Simulation summary

Compound & Space group & System & Functional & Remark & Result \\
\hline
K2Li2ThO4 & C2/m & -0.75% biaxial strain in the (001) plane & PBEsol & - & volume 15.7 Å³ per atom \\
ZnIn$_{2}$GeN$_{4}$ & I$\bar{4}$2m, #121 & - & MACE-MPA-0+D3(BJ) (machine-learned potential) & - & formation energy -0.15 eV per atom \\
LaAuGa$_{2}$ & R$\bar{3}$m, #166 & - & HSE12s & - & volume 22.4 Å³ per atom \\
MgCdZn$_{2}$S$_{4}$ & I$\bar{4}$2m, #121 & uniaxial strain ε = +0.75% along [110] & PET-OMAD-S+D3(BJ) (machine-learned potential) & - & energy relative to the unstrained cell 0.232 meV/atom; uniaxial stress, positive in tension 0.488 GPa \\
MgPb$_{2}$Ge$_{2}$S$_{5}$ & R3m, #160 & - & HSE06 & - & formation energy -0.55 eV per atom \\
BaCa$_{2}$Br$_{6}$ & P$\bar{3}$1m, #162 & uniaxial strain ε = +2.4% along [0001] & HSE06 & without LO-TO splitting & highest zone-center phonon frequency 207 cm⁻¹ \\
YScInAl & P4mm, #99 & - & SevenNet-0 (machine-learned potential) & - & shear modulus (Hill average) 9.06 GPa; Young's modulus (Hill average) 25.92 GPa; elastic constant C11 63.20 GPa; elastic constant C12 61.62 GPa; elastic constant C13 58.27 GPa; elastic constant C33 71.51 GPa \\
Sc$_{2}$MnOs$_{2}$Sn & P$\bar{3}$m1, #164 & - & v2-sregTM & - & net magnetic moment 0.49 μB per atom \\
YPd$_{2}$CuGa$_{2}$ & P$\bar{3}$m1, #164 & - & r2SCAN & - & density 8.160 g/cm³; mean distance to the nearest neighbour 2.639 Å; lattice constant a 4.298 Å; lattice constant c 6.421 Å; mean distance from the Cu site to its 14 nearest neighbours 2.854 Å \\
Cr2Zn & I4/mmm & - & LDA & not the ground state; doubtful & formation energy 0.14 eV per atom \\
MgIn$_{3}$ & I4/mmm, #139 & - & r2SCAN & - & density of states within about 0.2 eV of the Fermi level 0.382 states/eV per atom; mean Fermi velocity 12.82 10⁵ m/s \\
NaLi$_{3}$Br$_{4}$ & Pm$\bar{3}$m, #221 & - & HSE06@PBE & - & theoretical band gap 5.89 eV \\